Computed values

Calculations on a Ga atom (bonded to 4 O; 1.86 Å from the defect) at an O vacancy (charge +2; the missing O was bonded to 3 Ga; nearest metals Ga at 1.9 Å, Ga at 2.8 Å, Ga at 2.9 Å, Ga at 3.1 Å and Ga at 3.6 Å) in amorphous Ga-Zn-O with Ga:Zn = 5:1 with HSE06 on r2SCAN geometries (remark: such values missed their lab check; a learned potential made the glass; includes a lasting rearrangement of the glass) yield a ⁷¹Ga QCC (C_Q) of 23.1 MHz. Calculations on a Ga atom (bonded to 5 O; 3.52 Å from the defect) at interstitial H (charge -1; as H on metal; nearest metals Ga at 1.6 Å, Ga at 2.3 Å, Ga at 3.0 Å, Ga at 3.1 Å and Ga at 3.2 Å) in Ga2O3 with an amorphous structure with r2SCAN meta-GGA (remark: such values missed their lab check; a learned potential made the glass; usually not the lowest form at this charge) yield a ⁷¹Ga QCC (C_Q) of -24.9 MHz and an asymmetry parameter η of the electric field gradient tensor of 0.58. With HSE06 on r2SCAN geometries, we obtain for a Ga atom (with a share of the trapped electrons; neighbours O at 1.85, 1.92 and 1.94 Å; nearest metal Ga at 2.47 Å; 3.11 Å from the defect) at interstitial H (charge -1; as a hydroxyl; nearest metals Ga at 2.6 Å, In at 2.7 Å, Ga at 2.8 Å, Ga at 3.1 Å and Ga at 3.2 Å) in amorphous In-Ga oxide (In:Ga = 1:5) (remark: such values missed their lab check; a learned potential made the glass; metals trap two of the electrons, and in HSE06 such forms are almost never as stable as charge +1; includes a lasting rearrangement of the glass) a ⁷¹Ga QCC (C_Q) of -28.1 MHz and an asymmetry parameter η of the electric field gradient tensor of 0.37. Calculations on a Ga atom (bonded to 4 O; 2.57 Å from the defect) at interstitial H (charge +1; as a hydroxyl; nearest metals Ga at 2.4 Å, Ga at 2.6 Å, In at 2.6 Å, Zn at 2.8 Å and In at 3.3 Å) in amorphous In-Ga-Zn-O (In:Ga:Zn = 1:4:1) with LAK on r2SCAN geometries (remark: such values missed their lab check; a learned potential made the glass; includes a lasting rearrangement of the glass) yield a ⁷¹Ga QCC (C_Q) of -13.1 MHz. Calculations on a Ga atom (bonded to 4 O at 1.82 to 1.92 Å) (the higher in coupling of 2 such) in amorphous Ga-Zn oxide (Ga:Zn = 2:1) (defect-free, quenched sample 7) with HSE06 on r2SCAN geometries (remark: such values missed their lab check; a learned potential made the glass) yield a ⁷¹Ga QCC (C_Q) of -10.9 MHz.